Task: estimate the r²SCAN result for a neutral thallium self-interstitial in InTl2Fr in P21/m (32-atom simulation cell, with respect to the elemental phases) (remark: doubtful: it includes the strain energy of another functional's geometry).
Answer: ΔEf 1.48 eV

Q: What does r²SCAN give for a selenium-for-oxygen substitution in spinel Ga2ZnO4 (on 1 of 16 sublattice sites)?
A: The theoretical widest DOS gap near the Fermi level EF is 1.656 eV and the theoretical energy of the lowest unoccupied state relative to the highest occupied state is 1.656 eV.

Q: What does DD-r2SCANH give for K2MnH6 in Fm-3m?
A: The maximum local spin moment is 3.392 μB.

Q: What does r²SCAN give for InAuCuIrSc4 in P2/m?
A: The volume per atom is 18.8 Å³ per atom.

Task: estimate the r2SCAN+rVV10 result for the SnNi2BaSb(100) surface in P4/nmm (6.8 Å thick layer).
Answer: surface energy per unit area 0.99 J m-2

Task: estimate the PBEsol result for AlCsTe2 in C2/c.
Answer: bulk elastic modulus 12 GPa

Task: estimate the TM result for the Sn2Ge3SeTe4(100) surface in Imm2 (6.3 Å thick layer).
Answer: ionization potential (IP) 4.51 eV

Q: What does optPBE-vdW give for a sheet of InAlS3 in C2/m (1 layer)?
A: The ionization potential (IP) is 7.04 eV.

Task: estimate the r2SCAN+rVV10 result for PtSnZrS6 in Cm.
Answer: cell length a 18.28 angstrom, unit cell dimension b 3.628 angstrom, lattice parameter c 5.827 angstrom, mass density 5.134 g/cm3, average nearest-neighbor distance 2.461 angstrom and β angle of the conventional unit cell 90.72 deg

Task: estimate the HSE06 result for BiCa2F in P21/c.
Answer: theoretical lowest direct band-gap energy E_dir 1.469 eV

Q: What does r²SCAN give for the Ag4LaMg5(101) surface in P4/mmm (9.7 Å thick layer)?
A: The electronic density of states near the Fermi level (within about 0.2 eV) is 0.519 states/eV per atom.

Q: What does HSE06 give for OsRuPu2B8 in Amm2 (remark: not the ground state)?
A: The electronic density of states near the Fermi level (within about 0.4 eV) is 0.118 states/eV per atom, the spin polarization near the Fermi level is 22.08 % and the maximum local spin moment is 4.413 μB.

Q: What does PBEsol give for AlCu7 in Fm-3m?
A: The electronic density of states near the Fermi level (within about 0.4 eV) is 0.297 states/eV per atom.

Q: What does r²SCAN give for Zn2Y3Si4 in C2/m?
A: The electronic density of states near the Fermi level (within about 0.2 eV) is 0.290 states/eV per atom.

Q: What does PET-OMAD-S (machine-learned potential) give for Ba5RhAu2 in Pbam?
A: The polycrystalline shear modulus in the Voigt-Reuss-Hill approximation is 10.40 GPa, the Young's modulus (Voigt–Reuss–Hill average) is 27.19 GPa, the Voigt-Reuss-Hill Poisson ratio ν_VRH is 0.307, the vL (polycrystal) is 2.309 km/s, the transverse acoustic velocity vT in polycrystalline form is 1.219 km/s and the θD from elastic constants is 123.9 K.

Q: What does LDA give for a neutral calcium vacancy in NiCaSi3 in I4mm (25-atom simulation cell)?
A: The electronic density of states near the Fermi level (within about 0.4 eV) is 0.324 states/eV per atom.

Q: What does PBEsol give for a neutral cadmium vacancy in Cd4OF6 in P42/nmc (44-atom simulation cell, with respect to the elemental phases)?
A: The ΔEf is 6.22 eV.

Task: estimate the SOGGA result for Al4Ti2Hf in I4/mmm.
Answer: formation energy per atom -0.39 eV per atom

Q: What does HSE03 give for the SnVO4(100) surface in I41md (9.8 Å thick layer)?
A: The work function is 5.60 eV.

Q: What does HISS give for a sheet of Sb2S3 in P21/c (thickness of 4 layers)?
A: The electron affinity (EA) is 3.71 eV.

Task: estimate the HISS result for the V3C(010) surface in Pnma (9.8 Å thick layer) (remark: doubtful: it includes the strain energy of another functional's geometry).
Answer: surface energy per unit area 2.94 J m-2

Task: estimate the PBEsol result for ScBaSi in P4/nmm.
Answer: electronic density of states near the Fermi level (within about 0.2 eV) 0.988 states/eV per atom

Q: What does HISS give for the Sn2CaK2S4(100) surface in C2/m (13.0 Å thick layer)?
A: The theoretical lowest direct band-gap energy E_dir is 1.976 eV.

Q: What does optB88-vdW give for the (10-10) surface of Mg3Y3Ir2Au in P-62m (12.7 Å film)?
A: The electronic density of states near the Fermi level (within about 0.2 eV) is 0.630 states/eV per atom.

Q: What does SG4 give for the Ag4Pd2Ba(100) surface in I4/mmm (7.0 Å thick layer)?
A: The work function is 3.64 eV.

Task: estimate the HSEsol result for InIr4Ca2Ge3 in P-4m2.
Answer: electronic density of states near the Fermi level (within about 0.4 eV) 0.325 states/eV per atom, polycrystalline shear modulus in the Voigt-Reuss-Hill approximation 44.19 GPa, Young's modulus (Voigt–Reuss–Hill average) 120.9 GPa, elastic stiffness constant C11 200.0 GPa, elastic stiffness constant C12 114.9 GPa and elastic stiffness constant C13 132.3 GPa

Task: estimate the PBEsol result for the Al2InAs3(010) surface in Cc (18.5 Å thick layer).
Answer: theoretical lowest direct band-gap energy E_dir 1.325 eV

Q: What does PBEsol give for HfGeO4 in I41/amd (remark: without LO-TO splitting)?
A: The ω_max(Γ) is 892 cm^-1.

Q: What does HSE06 give for the PtSnGe(110) surface in F-43m (4.4 Å thick layer)?
A: The electronic density of states near the Fermi level (within about 0.2 eV) is 0.323 states/eV per atom.

Q: What does rev-vdW-DF2 give for the (110) surface of Pd2Au8Ag in C2/m (7.8 Å film)?
A: The electronic density of states near the Fermi level (within about 0.2 eV) is 0.309 states/eV per atom.

Task: estimate the r2SCAN+D3(BJ)+SOC result for a neutral Si vacancy (next to 6 Au and 3 Y) in YAuSi in P31m (27-atom cell).
Answer: electronic density of states near the Fermi level (within about 0.4 eV) 0.270 states/eV per atom

Task: estimate the HSE06 result for the RbGeSbBr6(11-20) surface in P312 (10.8 Å thick layer).
Answer: electron affinity (EA) 3.75 eV